DFT results

[PBEsol] Ga at the coincidence interface of Mo(110) with bcc Ta(110), one solute atom per 0.63 nm², matched at 9:8 surface cells, rotated by 19.5°, Ta strained by 1.1% and 1.1% (remark: the same calculation in r2SCAN missed its lab check; an idealized interface, with no sites tried inside the Ta; an atom of the conductor has entered the other material): Rice-Wang change in the work of separation per solute atom (negative if embrittling) (solute on the Mo fracture surface) = -1.42 eV
[HSE06 on r2SCAN geometries] amorphous InGaZnO4 (cooled at 3 K/ps), H atom (neighbours In at 1.79 Å (which has 3 O), Ga at 1.95 Å (4 O); nearest O at 2.27 and 2.58 Å) at an O vacancy with one H 2.9 Å away (charge -1; as H on metal; the missing O was bonded to 3 In; the metals nearest to the vacant site are In at 1.9 Å, In at 1.9 Å, In at 2.0 Å, Zn at 2.9 Å and Ga at 3.5 Å) (remark: such values missed their lab check, which had only other elements; a learned potential made the glass; metals trap two of the electrons, and in HSE06 such forms are almost never as stable as charge +1; includes a lasting rearrangement of the glass): quadrupole coupling C_Q of ²H = 0.052 MHz, field-gradient asymmetry η = 0.36
[r2SCAN+rVV10//rev-vdW-DF2] solid Co(C17H23)2 (C17H23 has SMILES CC(C)(C)c1c[c-](C(C)(C)C)c2ccccc12), molecular crystal, space group P21/c, 4 formula units per primitive cell (remark: the same calculation in rev-vdW-DF2 missed its lab check on differences between like compounds): static sublimation energy (no vibrations) = 163.5 kJ/mol, sublimation enthalpy at 298 K (estimated as the static energy minus 2RT) = 158.5 kJ/mol
[r2SCAN on HSE06 geometries] α-quartz SiO2 (P3_221), zirconium-phosphorus pair (Zr_Si–P_Si), charge 0, spin 1/2, about C1 symmetry, nucleus: Zr with 5 O at 1.92 to 2.76 Å, part of the defect, 3.15 Å from the atom with the most spin (remark: this charge is never the stable one; the isotropic part is numerically unsure by about 3 MHz; the isotropic part lacks core polarization; in a test radical the isotropic part was over 25% off the all-electron value): isotropic ⁹¹Zr hyperfine coupling a = -2.41 MHz
[HSE06 on r2SCAN geometries] amorphous In-Ga-Zn-O (In:Ga:Zn = 1:4:1), Ga atom (bonded to 5 O; to 4 O without the defect; 3.77 Å from the defect) at interstitial H (charge -1; as H on metal; nearest metals Ga at 1.6 Å, Ga at 1.8 Å, Zn at 2.8 Å, Ga at 3.1 Å and In at 3.2 Å) (remark: such values missed their lab check; a learned potential made the glass; usually not the lowest form at this charge): quadrupole coupling C_Q of ⁷¹Ga = -11.7 MHz
[PBEsol on HSE06 geometries] monoclinic ZrO2, chlorine-calcium pair (Cl_O–Ca_Zr), charge -2, spin 1/2, on the O site with 3 Zr at a mean 2.09 Å, about C1 symmetry, nucleus: Zr with 7 O at 2.06 to 2.29 Å, 5.56 Å from the atom with the most spin (remark: hardly checked against measurements for such a metal; much of the isotropic part may be the PAW potential's error; the isotropic part is numerically unsure by about 3 MHz; the orbital term is left out, and may be large; the isotropic part lacks core polarization): isotropic ⁹¹Zr hyperfine coupling a = -6.24 MHz
[HSE06 on r2SCAN geometries] amorphous In-Ga-Zn oxide (In:Ga:Zn = 3:1:1), O atom (bonded to 3 In; 3.34 Å from the defect) at an O vacancy holding one H (charge +1; as H on metal; the missing O was bonded to 2 In and 2 Zn; nearest metals Zn at 1.7 Å, Zn at 1.8 Å, In at 2.5 Å, In at 2.7 Å and Zn at 3.6 Å) (remark: such values missed their lab check; a learned potential made the glass): quadrupole coupling C_Q of ¹⁷O = 6.52 MHz
[PBEsol] bare Co(0001), band of the Mo-Cl stretch of Cl bonded to Mo (one mode per cell) at the reacting site after the step MoO2Cl2 → MoOCl2* + O*, 0.8 nm² cell (remark: the product may have lower forms): mean length of the stretching bonds = 2.262 Å
[ωB97M-V/SMD//B3LYP-D4 with no outer waters and a literature proton hydration energy] electrode reaction [VOCl2(H2O)3](aq) + e⁻ → [VCl2(OH)2(H2O)2]⁻(aq) (remark: this method missed its lab check; the method's mean absolute error on like measurements is 0.49 V): standard reduction potential vs SHE = 0.23 V
[r2SCAN molecular dynamics] pristine Al(111) after an uptake of 10.9 F atoms nm⁻², recoil ejection of AlF from the surface, AlF launched outward along the surface normal with 8.323 eV, all its atoms at one velocity, 4 Al-F surface bonds, Al 1.55 Å below the highest atom, 0.83 nm² cell at 0 K, single run, the outgoing fragment being the kicked atoms with any ligands still hanging on, minus any that broke away: magnetic moment within the departing fragment's atomic spheres (at 9.01 fs) = 0.00 μB, magnetic moment within the departing fragment's atomic spheres (at 21.26 fs) = 0.00 μB, magnetic moment within the departing fragment's atomic spheres (at 36.84 fs) = 0.31 μB, magnetic moment within the departing fragment's atomic spheres (at 59.1 fs) = 0.29 μB, magnetic moment within the departing fragment's atomic spheres (at 86.66 fs) = 0.30 μB, magnetic moment within the departing fragment's atomic spheres (at 119.35 fs) = 0.29 μB
[PBE0-D3(BJ)/SMD//B3LYP-D4] the aqueous cleavage of the Ti-N bond of Ti(OOH)(OH)2-NHTi(OH)3 (a cluster model of titanium nitride in peroxide) by H3PO4, 3 further explicit waters, etchant at 1 mol/L, a path on which the metal first binds the new group (remark: this method missed its lab check; the change with temperature is unreliable; the metal has fewer neighbors than in many solids, so may react far more easily than its film; the metal may hold too few waters; ωB97M-V's barriers on metals are below measured ones; forms with a further bridge, which can be much lower, were left out): log10 of the Eyring rate per bond in s⁻¹ (80 °C, 1 mol/L of etchant) = 7.9, log10 of the Eyring rate per bond in s⁻¹ (160 °C, 1 mol/L of etchant) = 8.7
[r2SCAN] 4H-SiC (P6_3mc), phosphorus-arsenic pair (P_Si–As_Si), global-minimum configuration found for each charge state (remark: the pair may not be bound; not checked against measurements): relaxation volume (charge +2, Fermi level at the valence band top) = -0.1 Å³, relaxation volume (charge +2, Fermi level at the conduction band bottom) = 0.6 Å³, slope of the formation energy with tensile biaxial strain in the (001) plane (charge +2, Fermi level at the valence band top) = -64 meV/%, slope of the formation energy with tensile strain under uniaxial stress along [100] (charge +2, Fermi level at the valence band top, minimum over orientations) = -27 meV/%, slope of the formation energy with tensile strain under uniaxial stress along [100] (charge +2, Fermi level at the valence band top, maximum over orientations) = -24 meV/%
[HSE06 ΔSCF on r2SCAN+rVV10 geometries] amorphous Al2O3 with 7.2 OH per nm², C atom (in C2H5Zn; bonded to 3 H and C) of the adsorbed product of the step O-H* + ZnEt2 → O-ZnEt* + C2H6, coverage 0.90 per nm² (remark: its lab check passed, but had no case like this; one small patch, and a learned potential made the glass; the surface is metastable, as it has a lower form; the product may have lower forms): core-level C 1s binding energy (from the vacuum level of the adsorbate-free surface, calibrated to one measured line) = 290.10 eV
[HSE06] near-interface O vacancy with 2 N substituted for 2 O beside it, for amorphous SiO2 on amorphous InGaZnO4, d_int = 2.2 Å (in a-InGaZnO4, from interface #1) (remark: one site in one model): net spin moment (charge state 0) = 0.00 μB
[r2SCAN] GaN (P6_3mc), Ti_Ga at an (a+c)-type threading mixed dislocation, b = 1/3⟨11-23⟩, line direction [0001], slip plane (1-100), lowest-energy core found, one defect every 10.4 Å along the line (remark: this method missed its lab check in Si; may not be converged with the cell's size): binding energy to the dislocation (positive if they attract, charge +1) = 0.93 eV
[r2SCAN] Ga atom dissolved interstitially in amorphous WO3, charge state +3, ground-state site in each structural model, averaged over models (remark: a learned potential made the glass): Bader charge of Ga = 2.05 e, net spin moment = 0.0 μB
[PBEsol] SrTiO3–BaTiO3 perovskite superlattice with (111) orientation, 3 and 1 cation planes in turn, stress-free, space group Cm, pseudocubic axes a ≤ b ≤ c (remark: the same calculation in r2SCAN+rVV10 missed its lab check; the cell is polar, so this may be a frozen ferroelectric's response; its symmetry isn't settled; omits the quantum motion that keeps real SrTiO3 non-polar): soft-mode frequency along a = 7 cm-1, soft-mode frequency along b = 7 cm-1, soft-mode share of the ionic permittivity along a = 0.29
[r2SCAN ΔSCF on r2SCAN+rVV10 geometries] clean (110) surface of NiAl, W atom (bonded to O and 4 Cl, and to Ni of the surface) of intact adsorbed WOCl4, coverage = 1.08/nm2 (remark: its lab check passed, but had no case like this; partly dissociated, with a bond stretched by over 18%; its calibration, in a metal, may not carry over; less sure for a transition metal in a compound): core-level W 4f7/2 binding energy (from the Fermi level, calibrated to one measured line) = 32.87 eV
[RPBE//rev-vdW-DF2] Al(CH3)3* → Al(CH3)2* + CH3* on (CH3)3CN-precovered Mo(110) (2.9 (CH3)3CN/nm²), 1.75 nm² of surface per periodic cell (remark: any barrier to entering the layer is left out): energy of the transition state relative to the gas-phase reactant = 1.77 eV
[r2SCAN-D4//ωB97X-D3(BJ)] gas-phase ion-pair formation e⁻ + PtCl2(cod) → PtCl2⁻ + cod⁺ + e⁻, cod: 1,5-cyclooctadiene (remark: not checked against measurements): thermochemical threshold energy at 0 K = 8.39 eV
[HSE06 on r2SCAN geometries] amorphous In-Ga mixed oxide with a molar In-to-Ga ratio of 1:5, O atom (bonded to 3 Ga; 3.29 Å from the defect) at an O vacancy holding one H (charge +1; as H on metal; the missing O was bonded to 1 In and 2 Ga; nearest metals Ga at 1.8 Å, In at 2.3 Å, Ga at 3.0 Å, Ga at 3.6 Å and Ga at 3.7 Å) (remark: such values missed their lab check; a learned potential made the glass; includes a lasting rearrangement of the glass): quadrupole coupling C_Q of ¹⁷O = 5.90 MHz
[RPBE//r2SCAN+rVV10] initially adsorbate-free CoSi2(111) with an outermost Si-Co-Si trilayer, bearing 12.8 adsorbed S atoms per nm², removal of one surface atom as Co(g), simulation cell with a 1.10 nm² cross-section parallel to the surface (remark: not checked against measurements; a rebuilt layer, which a real surface needn't reach; an upper bound): removal energy (at the easiest site found, with any ligands taken from the surface) = 5.50 eV
[PBEsol ΔSCF on r2SCAN+rVV10 geometries] F/a-HfO2 at 6.7 F atoms nm⁻², Al atom (bonded to 3 Cl, and to F of the surface) of intact adsorbed AlCl3, coverage = 0.84/nm2 (remark: its lab check passed, but had no case like this; one small patch, and a learned potential made the glass; the surface is metastable, as it has a lower form; its calibration, in a metal, may not carry over): core-level Al 2p3/2 binding energy (from the vacuum level of the adsorbate-free surface, calibrated to one measured line) = 81.46 eV
[HSE06] interstitial H in amorphous Sn-Zn-O with an Sn/Zn atomic ratio of 1/2, averaged over 3 sites with the hydroxyl O coordinated by 2 Sn and 1 Zn (remark: a learned potential made the glass; not checked against measurements): lowest single-hop barrier (charge +1, the proton moves to another O) = 0.61 eV
[r2SCAN on r2SCAN+rVV10 geometries] amorphous silicon oxycarbide with 9% C and no H (modelled as Si42C10O64), reaction Si-O + CH3OH → Si-OCH3 + H-O of one molecule with one Si-O bond, at one 1.66 Å bond picked as typical, with the attacked Si bonded to 3 O and 1 C, and the leaving O to 2 Si at an angle of 129° to the bond (remark: not checked against measurements; the glass is a bond-switching model): energy of the molecule beside the bond before it reacts (relative to the free gas and the empty glass) = -0.27 eV
[r2SCAN on r2SCAN+rVV10 geometries] hydroxylated β-Ga2O3(010), with 5.8 terminal OH and 5.8 bridging OH per nm², F atom (bonded to Mo; F-Mo 1.86 Å) of intact adsorbed MoF6, coverage 0.73 per nm² (remark: at best metastable, as a reacted form is lower; a bond of the surface opens): Bader charge of F (ground state) = -0.55 e
[LAK ΔSCF on r2SCAN geometries] amorphous Ga-Zn oxide (Ga:Zn = 1:2), Ga atom (neighbours O at 1.83, 1.83, 1.84 and 1.92 Å; nearest metal Zn at 3.05 Å), defect-free, quenched sample 3 (remark: not checked against measurements; a learned potential made the glass): core-level Ga 2p binding-energy shift (relative to its element's mean in the defect-free film) = -0.34 eV
[r2SCAN+rVV10] clean wurtzite ZnO(10-10) surface, ligand transfer O* + GeF4 → O-GeF3* + F*, which hands F to a top Zn atom (originally bonded to 3 O), simulation cell with a 1.34 nm² cross-section parallel to the surface (remark: not checked against measurements): adsorption energy before reaction (negative if bound) = -2.58 eV, reaction energy (from the separated reactants to the product) = -2.31 eV
[harmonic transition-state theory on r2SCAN+rVV10//rev-vdW-DF2] reaction Hf(CH3)(NH3)Cp2* → Hf(CH3)Cp2* + NH3* on Hf/N-terminated HfN(100) (remark: the same calculation in rev-vdW-DF2 missed its lab check on barriers): log10 of the forward rate constant in s⁻¹ (200 °C) = 8.9, log10 of the forward rate constant in s⁻¹ (300 °C) = 9.7, log10 of the forward rate constant in s⁻¹ (400 °C) = 10.3, log10 of the backward rate constant in s⁻¹ (300 °C, per site at unit coverages) = -2.3
[ωB97X-D3(BJ)] gas-phase abstraction Ru(Me-amd)2(CO)2 + H → Ru(CH3NC(CH3)NCH2)(Me-amd)(CO)2 + H2, Me-amd: N,N'-dimethylacetamidinate: reaction entropy at 298 K and 1 bar = 9.2 J/(mol K)
[TASK] O vacancy plus H close to the interface between monoclinic-phase HfO2(001) and amorphous SiO2, distance to interface 1 = 1.5 Å, in m-HfO2 (remark: one site in one model; a metastable level in HSE06; the passivant doesn't stay bonded at the defect; the defect moves or rebonds away from this site; its depth differs with its charge; the same calculation in HSE06 missed its lab check): transition level above valence band of monoclinic HfO2 (+3/+2) = 3.64 eV, transition level above valence band of monoclinic HfO2 (+2/+1) = 1.62 eV
[PBEsol + spin-orbit coupling + Landauer transport] S-decorated Σ9 (114)[1-10] symmetric tilt grain boundary in fcc Ir, interstitial impurity, 3.19 impurity atoms per nm² (remark: the same calculation in r2SCAN missed its lab check on pure metals' clean boundaries; a lower structure may exist; the solute changed the boundary's structure; may not be converged): specific resistance added to the clean boundary's = 0.131 fΩ m², specific resistance = 0.716 fΩ m², mean electron reflection probability = 58.2 %, Landauer conductance per area = 0.8138 ×10¹⁵ S/m²